First-principles data

| Compound | Case | Method | Remark | Result |
|---|---|---|---|---|
| Si₂H₆(ads) → 2 SiH₃(ads) on Mo(110) with 8.9 preadsorbed Cl atoms per nm² | 1.12 nm² cell | harmonic transition-state theory on rev-vdW-DF2 | this method missed its lab check on clean surfaces' barriers; an adsorbed state may be short-lived; the layer rearranges into a higher form than its reference, and a lower one may exist; only an estimate, as no saddle converged | log10 k_fwd (s⁻¹) at 200 °C -3.6; log10 k_fwd (s⁻¹) at 300 °C -1.2; log10 k_fwd (s⁻¹) at 400 °C 0.5 |
| bond scission of adsorbed COH that gives CO* and H* on cobalt (0001) | - | harmonic transition-state theory on r²SCAN+rVV10//rev-vdW-DF2 | the same calculation in rev-vdW-DF2 missed its lab check on barriers | log10 k_fwd (s⁻¹) at 200 °C 3.9; log10 k_fwd (s⁻¹) at 300 °C 5.5; log10 k_fwd (s⁻¹) at 400 °C 6.6; log₁₀(k_−1/s⁻¹), reverse step, per site with θ = 1 for each reacting adsorbate, T = 300 °C -4.7 |
| the reaction Ir(CH2CHCHCH2)(Cp)* → Ir(CH2CHCCH2)(Cp)* + H* on Ir(111) | - | harmonic transition-state theory on optB88-vdW//rev-vdW-DF2 | the same calculation in rev-vdW-DF2 missed its lab check on barriers | log10 k_fwd (s⁻¹) at 200 °C 11.4; log10 k_fwd (s⁻¹) at 300 °C 11.8; log10 k_fwd (s⁻¹) at 400 °C 12.1; log₁₀(k_−1/s⁻¹), reverse step, per site with θ = 1 for each reacting adsorbate, T = 300 °C -15.4; log10 of the reaction probability per gas-surface collision at 300 °C 0.0 |
| cleavage of chlorine from surface-bound TaCl₃, with TaCl₂ and Cl both staying adsorbed, on Al₃Ta(110) terminated by aluminum | - | harmonic transition-state theory on RPBE//rev-vdW-DF2 | may be bound too weakly, as this method favours another spin | log10 k_fwd (s⁻¹) at 200 °C 9.9; log10 k_fwd (s⁻¹) at 300 °C 10.4; log10 k_fwd (s⁻¹) at 400 °C 10.8; log₁₀(k_−1/s⁻¹), reverse step, per site with θ = 1 for each reacting adsorbate, T = 300 °C 8.5; log10 of the reaction probability per gas-surface collision at 300 °C 0.0 |